With harmonic transition-state theory on rev-vdW-DF2, we obtain for the reaction ZrCp2Cl2* + Al(CH3)2* → ZrCp2Cl* + Al(CH3)2Cl* on Al-terminated D023-ZrAl3(110) (remark: this method missed its lab check on barriers; only an estimate, as no saddle converged) a log₁₀(k1/s⁻¹), forward step, per site with θ = 1 for each adsorbed reactant, T = 200 °C of 7.1, a log₁₀(k1/s⁻¹), forward step, per site with θ = 1 for each adsorbed reactant, T = 300 °C of 8.1, a log₁₀(k1/s⁻¹), forward step, per site with θ = 1 for each adsorbed reactant, T = 400 °C of 8.7 and a log10 of the reverse rate constant in s⁻¹ at 300 °C, per site at unit coverages of 3.6.

With DD-PBE0 on HSE06 geometries, we obtain for a Mg–H defect pair (Mg_Ti–H_i) in rutile titanium(IV) oxide [P4_2/mnm, No. 136] (charge 0, spin 1/2, about C1 symmetry, nucleus: Mg with 6 O at 2.02 to 2.09 Å, part of the defect, 2.09 Å from the atom with the most spin) (remark: this charge is never the stable one) a ²⁵Mg nuclear quadrupole coupling constant of 2.48 MHz and a spin density integrated over the atom's Voronoi cell of -0.003 electrons.

With PBEsol on HSE06 geometries, we obtain for Zn-site Pt in zincite (zinc monoxide) (charge -1, spin 1/2, about Cs symmetry, nucleus: Pt with 3 O at 2.04 to 2.29 Å and 2 Zn at 2.67 to 2.68 Å, part of the defect and with the most spin) a spin density integrated over the atom's Voronoi cell of 0.478 electrons.

With r2SCAN, we obtain for Be on Ta's site in TaSi2 [P6222] a Bader charge on Be of 1.51 e, a local magnetic moment on Be of 0 μ_B, a V_rel of -2.3 Å^3, a d_min(Be-Si) of 2.25 Å and a d_min(Be-Ta) of 2.77 Å.